Computed values

Calculations on cyclo[CH(SiH2)CHCHCHCH] adsorbed on Co/Si-terminated CoSi2(110) with rev-vdW-DF2 yield a Bader charge on the adsorbate (net) of -1.06 e, a work function change upon adsorption at one adsorbate per 1.21 nm² of -0.57 eV and a highest harmonic vibrational frequency of the adsorbate of 3102 cm⁻¹. Calculations on NMe3 adsorbed on β-Si3N4(0001) with 6.0 NH2 and 6.0 NH per nm² (coverage 0.67 per nm², intact) with r2SCAN+rVV10 yield a Bader charge on the adsorbate (net, positive for electron loss) of 0.01 e and a change in vacuum level on adsorption of -0.18 eV. With rev-vdW-DF2, we obtain for Hf(cyclo[CCHCHCHCH]) adsorbed on Hf/N-terminated HfN(100) (remark: the program warned about an electronic state) a Bader charge on the adsorbate (net) of -0.24 e, a work function change upon adsorption at one adsorbate per 1.03 nm² of 0.48 eV and a highest harmonic vibrational frequency of the adsorbate of 3125 cm⁻¹. Calculations on CH3CNCH3 on the Al/Rh-terminated (110) surface of RhAl with rev-vdW-DF2 yield a Bader charge on the adsorbate (net) of -0.59 e, a work function change upon adsorption at one adsorbate per 1.01 nm² of -0.90 eV and a highest harmonic vibrational frequency of the adsorbate of 3045 cm⁻¹. With rev-vdW-DF2, we obtain for the COH/Ru(0001) adsorption system a Bader charge on the adsorbate (net) of -0.39 e, a work function change upon adsorption at one adsorbate per 1.02 nm² of -0.25 eV and a highest harmonic vibrational frequency of the adsorbate of 3542 cm⁻¹. With rev-vdW-DF2, we obtain for H adatom on Mo(110) already carrying 4.5 N(CH3)2 species/nm² (A = 1.12 nm²) a Bader charge on the adsorbate (net) of -0.44 e, an adsorbate-induced work function change of -0.01 eV and a highest harmonic vibrational frequency of the adsorbate of 1279 cm⁻¹. With rev-vdW-DF2, we obtain for MeCp adsorbed on Al/Sc-terminated Al3Sc(111) a Bader charge on the adsorbate (net) of -0.62 e, a work function change upon adsorption at one adsorbate per 1.16 nm² of -0.45 eV and a highest harmonic vibrational frequency of the adsorbate of 3117 cm⁻¹. With r2SCAN+rVV10, we obtain for pyridine adsorbed on bare TiN(111), ending in Ti (molecularly adsorbed at 1.08 per nm²) (remark: may include a change of the slab's magnetic state; the slab's magnetism is unchecked; the slab's magnetism is probably much exaggerated) a Bader charge on the adsorbate (net, positive for electron loss) of -3.00 e, a work function shift upon adsorption of -0.80 eV and an absolute value of the Hirshfeld magnetic moment on the adsorbate of 0.00 μ_B. With r2SCAN+rVV10, we obtain for benzene adsorbed on Co(0001), with a full layer of H in fcc hollows (molecularly adsorbed at 1.19 per nm²) a Bader charge on the adsorbate (net, positive for electron loss) of 0.02 e, a work function shift upon adsorption of -0.17 eV and an absolute value of the Hirshfeld magnetic moment on the adsorbate of 0.00 μ_B. Calculations on CHCCHCC on the Al/Co-terminated (110) surface of CoAl with rev-vdW-DF2 yield a Bader charge on the adsorbate (net) of -2.09 e, a work function change upon adsorption at one adsorbate per 0.91 nm² of -0.41 eV and a highest harmonic vibrational frequency of the adsorbate of 3033 cm⁻¹. Calculations on Al(N(CH3)2)Cp adsorbed on Al-terminated θ-CuAl2(001) with rev-vdW-DF2 yield a Bader charge on the adsorbate (net) of 0.03 e, a work function change upon adsorption at one adsorbate per 1.46 nm² of -0.23 eV and a highest harmonic vibrational frequency of the adsorbate of 3133 cm⁻¹. With r2SCAN+rVV10, we obtain for NH2 adsorbed on AlN(0001), with NH2 on three in four of the top Al atoms and NH3 on the rest (coverage 1.00 per nm², intact) (remark: the slab has an unscreened polarization field) a Bader charge on the adsorbate (net, positive for electron loss) of -0.06 e, a change in vacuum level on adsorption of -0.09 eV and an absolute value of the Hirshfeld magnetic moment on the adsorbate of 0.90 μ_B. With rev-vdW-DF2, we obtain for the CH2C(C)O/Rh(111) adsorption system a Bader charge on the adsorbate (net) of -0.66 e, a work function change upon adsorption at one adsorbate per 1.01 nm² of -0.13 eV and a highest harmonic vibrational frequency of the adsorbate of 3123 cm⁻¹. Calculations on CH3CHOH adsorbed on Ni(111) with rev-vdW-DF2 yield a Bader charge on the adsorbate (net) of -0.11 e, a work function change upon adsorption at one adsorbate per 0.85 nm² of -0.77 eV and a highest harmonic vibrational frequency of the adsorbate of 3500 cm⁻¹. With r2SCAN+rVV10, we obtain for SiMe3(NMe2) adsorbed on amorphous HfO2 with 6.7 OH per nm² (coverage 0.84 per nm², intact) (remark: one small patch, and a learned potential made the glass) a Bader charge on the adsorbate (net, positive for electron loss) of 0.02 e and a change in vacuum level on adsorption of -0.34 eV. With r2SCAN+rVV10, we obtain for EtOH adsorbed on Si(110), with one H on each top Si atom (molecularly adsorbed at 0.80 per nm²) a Bader charge on the adsorbate (net, positive for electron loss) of -0.01 e and a change in vacuum level on adsorption of -0.08 eV.